First-principles data

[RPBE on rescaled rev-vdW-DF2 geometries] inward N diffusion at the C54 TiSi2(131) surface with Si/Ti termination, axes a < b < c, the most weakly bound atom of an adsorbed layer of 5.4 N atoms/nm² (4 per cell), with the others left on the surface, from its most stable site on the surface to that up to 2.15 Å deep (remark: not checked against measurements; a lower route may have been missed): overall activation energy (no ZPE) = 1.19 eV
[RPBE//rev-vdW-DF2] reaction Hf(NH2)CpCl* → Hf(NH2)(Cp)* + Cl* on Hf/N-terminated HfN(100): E_a from the adsorbed reactant = 0.49 eV
[HISS] P on Si's site with added H near the interface of HfO2 on Si(001), 8.5 Å into the Si from interface 1, the upper (001) face of Si against HfO2 (remark: one site in one model; not checked against measurements): energy released on binding a free H atom, with the defect in charge state +1 both before and after = 0.60 eV
[optB88-vdW//rev-vdW-DF2] the reaction Ir(Me-amd)(CO)2* → Ir(CH3NC(CH3)NCH2)(CO)2* + H* on Ir(111) precovered with 11.2 Al per nm², 1.61 nm² cell, Me-amd: N,N'-dimethylacetamidinate (remark: the same calculation in rev-vdW-DF2 missed its lab check on clean surfaces' barriers; the barrier may be far too high, as the path may not begin at the reactant's lowest pose; the search may have missed a lower arrangement of the layer; only an estimate, as no saddle converged): E_TS relative to the gas-phase reactant = -2.75 eV